First-principles data

formula, space group, case, theory, remark, result
tetragonal Sr7Bi3O2, No. 139, "neutral bismuth-on-strontium antisite (site 3 of 3), 24-atom cell, from the pure elements", PBEsol, -, defect formation energy 2.0 eV
orthorhombic ScMo5, No. 65, -, PBEsol, without LO-TO splitting, maximum zone-center phonon frequency (no LO-TO splitting) 288 cm^-1
monoclinic MoAl4, No. 8, "cadmium-for-molybdenum substitution (10-fold site), 1 in 6", HSE06, doubtful: it includes the strain energy of another functional's geometry, substitution energy E_sub 3.1 eV
monoclinic Ga6NP2As3, No. 6, "aluminum-for-gallium substitution (site 6 of 6), 1 in 12", TM, doubtful: it includes the strain energy of another functional's geometry, substitution energy E_sub -0.2 eV